DFT results

| Formula | Symmetry | System | Method | Seebeck coefficient at 900 K and a carrier concentration of 1e+18 cm⁻³ [μV/K] | Seebeck coefficient at 900 K and a carrier concentration of 1e+19 cm⁻³ [μV/K] | Seebeck coefficient at 900 K and a carrier concentration of 1e+20 cm⁻³ [μV/K] | Seebeck coefficient at 900 K and a carrier concentration of 1e+21 cm⁻³ [μV/K] |
|---|---|---|---|---|---|---|---|
| RhSnS | P21/c | holes | HSE06 with spin–orbit coupling | 221 | 295 | 266 | 106 |